First-principles data

With r2SCAN, we obtain for RbF·H₂O (space group Pmma, No. 51) a formation energy of -1.79 eV per atom.

With r2SCAN, we obtain for HfRuSb (space group F-43m) a formation energy of -0.60 eV per atom.